1. V3Hf2Ta3C8 (#10): r²SCAN cell volume per atom 10.6 A^3/atom
2. Ni2AuCuSn4 (P-31m): r²SCAN volumetric mass density 9.462 g cm⁻³, avg. NN distance rNN 2.564 Å, a-axis length 7.067 Å, c-axis lattice parameter 10.38 Å
3. MgSn2O3 (#12), under biaxial strain of -3% in the (001) plane: HSE06+D3 a-axis length 9.522 Å, unit-cell parameter b 5.225 Å, c-axis lattice parameter 8.176 Å, volumetric mass density 5.414 g cm⁻³, avg. NN distance rNN 2.045 Å, shortest Mg–neighbor distance in the first coordination shell 1.989 Å
4. CdHgMn2S4 (#121): MACE-MPA-0 (machine-learned potential) cell volume per atom 24.1 A^3/atom
5. FeSeO (#14), pressure: 20 GPa: SOGGA cell volume per atom 10.6 A^3/atom
6. Ni8Al2P (#71): r²SCAN cell volume per atom 11.2 A^3/atom
7. Ru7Co (#225), under biaxial strain of -0.8% in the (001) plane: PET-OMat-S (machine-learned potential) cell volume per atom 13.3 A^3/atom
8. Nb10Ga7 (#162): PET-MAD-S 1.6 (machine-learned potential) (remark: without LO-TO splitting) ω_max(Γ) 288 cm⁻¹
9. Ba2Mg4AlSn3 (P-4m2): r²SCAN volumetric mass density 4.396 g cm⁻³, avg. NN distance rNN 3.042 Å, a-axis length 4.813 Å, c-axis lattice parameter 12.31 Å, avg. NN distance at the Al site (4 neighbors) 2.911 Å
10. R-niobium(V) oxide (#12): rVV10 volumetric mass density 4.375 g cm⁻³, avg. NN distance rNN 1.876 Å, a-axis length 13.06 Å, unit-cell parameter b 3.855 Å, c-axis lattice parameter 4.009 Å, ∠(a, c) of the conventional cell 90.67 degrees [measured: Nb2O5 (phase not stated): density 4.47 g/cm³ (given as specific gravity)]
11. Sr3Fe3Si2NbO14 (P321), spins 120° order: LDA relative energy ΔE (FM start = 0) -88.80 meV per Fe atom
12. Ge3Si3C2 (#25): r²SCAN cell volume per atom 15.8 A^3/atom
13. AgRhSi2 (#11): HSE06 (remark: doubtful) cell volume per atom 15.5 A^3/atom
14. Mg3Hg2Se5 (I-4m2), +0.75% biaxial strain in the (001) plane: HSE06 calculated Eg 1.45 eV
15. BaMoWO6 (#162): r²SCAN (remark: doubtful: a missing or small moment may come from starting with too little spin, or none) magnetic moment per atom 0.13 μB per atom
16. In7As3Bi4 (#160): PBEsol cell volume per atom 33.5 A^3/atom